At the r²SCAN+U level, V₂CaO₅ (Pmmn) shows a net spin moment of 0.00 μ_B/atom.

According to r²SCAN+U, Mo₃O₅ (P1̄) has a net spin moment of 0.00 μ_B/atom.

At the r2SCAN meta-GGA level, ZrGe₃ (Cmcm) shows a net spin moment of 0.00 μ_B/atom.

According to r2SCAN meta-GGA, RuZrO₄ (P1̄) has a net spin moment of 0.01 μ_B/atom.